Br6 In2 K1 Sc1 (space group R3) (R3 configuration, 80% heteroatomic pairs) was studied in HSE06, where its volumetric mass density equals 3.527 g/cm³, its ⟨dNN⟩ equals 2.846 angstrom, its lattice parameter along the a axis equals 7.985 angstrom and its lattice parameter c equals 40.57 angstrom.
Be4 Se5 Zn1 (space group I-4m2) was studied in PBEsol, where its cell volume per atom equals 18.0 A^3/atom.